Computed values

r2SCAN+rVV10 run on wurtzite Al₀.₇₅Y₀.₂₅N(0001) thin-film capacitor with its top and bottom Ni(111) electrodes shorted together, 8-cation-plane film, minority cations ordered in zigzag chains, A1 (fcc) Ni strained to the film's in-plane lattice, idealized abrupt single-domain geometry, at the electrode P points away from (remark: not checked against measurements) finished: interplanar distance from the film's interfacial cation layer to the nearest electrode plane = 2.37 Å, vertical buckling in the electrode's terminating layer at the interface = 0.26 Å, Bader charge per unit area of the electrode half nearer the interface = 2.43 e/nm², mean magnetic moment in the electrode's first plane = 0.79 μB, mean QTAIM charge of the outermost N atoms in the film = -1.97 e, maximum N–cation rumpling at the film's termination (positive for N outward) = 0.87 Å
r2SCAN+rVV10 run on Mo/o-ZrO₂/Mo stack in short circuit ((001)-oriented Pca2_1 film, (110)-oriented metal), 8 cation planes thick, bcc Mo strained to fit the film, abrupt single-domain model, polarization counted from cubic fluorite, with 1/2 F added for each outermost cation at its top interface, polarized toward the top interface, at the interface that the polarization points away from (remark: not checked against measurements) finished: interplanar distance from the film's interfacial cation layer to the nearest electrode plane = 2.79 Å, vertical buckling in the electrode's terminating layer at the interface = 0.27 Å, Bader charge per unit area of the electrode half nearer the interface = 3.11 e/nm², mean QTAIM charge of the outermost O atoms in the film = -1.25 e, maximum O–cation rumpling at the film's termination (positive for O outward) = 1.50 Å
r2SCAN+rVV10 run on (0001)-oriented wurtzite Al₀.₆₇Sc₀.₃₃N between short-circuited titanium-terminated TiN(111) electrodes, 8 cation planes thick, ordered alloy with zigzag chains of the rarer cation, rock-salt TiN strained to fit the film, abrupt single-domain model, with Al in place of all the outermost cations at its top interface, polarized away from the top interface, at the interface that the polarization points away from (remark: not checked against measurements; the electrode is strained by up to 5.6%) finished: interplanar distance from the film's interfacial cation layer to the nearest electrode plane = 2.41 Å, vertical buckling in the electrode's terminating layer at the interface = 0.10 Å, Bader charge per unit area of the electrode half nearer the interface = 5.51 e/nm², mean QTAIM charge of the outermost N atoms in the film = -2.30 e, maximum N–cation rumpling at the film's termination (positive for N outward) = 0.74 Å
r2SCAN+rVV10 run on RuO₂/o-Hf₀.₅Zr₀.₅O₂/RuO₂ stack in short circuit ((001)-oriented Pca2_1 film, O-terminated (100) electrodes), 8 cation planes thick, ordered alloy, rutile RuO2 strained to fit the film, abrupt single-domain model, polarization counted from cubic fluorite, with 1 O added for each outermost cation at its top interface, polarized toward the top interface, at the interface that the polarization points away from (remark: not checked against measurements) finished: interplanar distance from the film's interfacial cation layer to the nearest electrode plane = 1.76 Å, vertical buckling in the electrode's terminating layer at the interface = 0.27 Å, Bader charge per unit area of the electrode half nearer the interface = -0.24 e/nm², mean QTAIM charge of the outermost O atoms in the film = -0.97 e, maximum O–cation rumpling at the film's termination (positive for O outward) = 1.59 Å